DD-PBE0 on HSE06 geometries run on diamond cubic silicon, H interstitial (Hᵢ), charge 0, spin 1/2, about D3d symmetry, nucleus: Si with 4 Si at 2.35 to 2.36 Å, 4.46 Å from the atom with the most spin, mean of 6 alike (remark: this charge is never the stable one; probably depends on the cell's size) finished: net spin on the atom (in its Voronoi cell) = 0.004 electrons
HSE run on monoclinic hafnium oxide (space group #14), Nb-on-Hf substitution (Nb_Hf), charge -1, spin 1, about C1 symmetry, nucleus: Nb with 7 O at 2.11 to 2.28 Å, part of the defect and with the most spin finished: net spin on the atom (in its Voronoi cell) = 1.490 electrons, net s spin on the atom (in its PAW sphere) = 0.010 electrons, net p spin on the atom (in its PAW sphere) = 0.013 electrons, net d spin on the atom (in its PAW sphere) = 1.425 electrons
HSE run on tetragonal rutile tin dioxide, Ga-on-Sn substitution (Ga_Sn), charge 0, spin 1/2, about C2v symmetry, nucleus: Sn with 6 O at 2.02 to 2.19 Å, 2.19 Å from the atom with the most spin, mean of 2 alike finished: net spin on the atom (in its Voronoi cell) = -0.006 electrons, net s spin on the atom (in its PAW sphere) = -0.003 electrons, net p spin on the atom (in its PAW sphere) = -0.006 electrons, net d spin on the atom (in its PAW sphere) = -0.003 electrons, net f spin on the atom (in its PAW sphere) = 0.001 electrons
HSE run on 4H-silicon carbide (space group #186), Mg–H complex (Mg_Si–Hᵢ), 4H polytype, charge 0, spin 1/2, on the quasi-cubic site of Si, about C1 symmetry, nucleus: Mg with 1 H at 1.75 Å and 5 C at 2.00 to 2.60 Å, part of the defect, 2.07 Å from the atom with the most spin finished: net spin on the atom (in its Voronoi cell) = 0.050 electrons, net s spin on the atom (in its PAW sphere) = -0.003 electrons, net p spin on the atom (in its PAW sphere) = 0.021 electrons, net d spin on the atom (in its PAW sphere) = 0.007 electrons
r2SCAN on HSE06 geometries run on quartz (silica) (space group #154), As–F complex (As_Si–Fᵢ), charge -1, spin 1/2, about C1 symmetry, nucleus: O with 1 Si at 1.59 Å and 1 As at 1.85 Å, 1.85 Å from the atom with the most spin (remark: this charge is never the stable one) finished: net spin on the atom (in its Voronoi cell) = 0.158 electrons
PBEsol on HSE06 geometries run on beta-silicon nitride, C–vacancy complex (C_Si–V_N), charge 0, spin 1/2, on the N site with 3 Si at a mean 1.73 Å, about Cs symmetry, nucleus: Si with 3 N at 1.75 to 1.77 Å, 3.28 Å from the atom with the most spin finished: net spin on the atom (in its Voronoi cell) = 0.016 electrons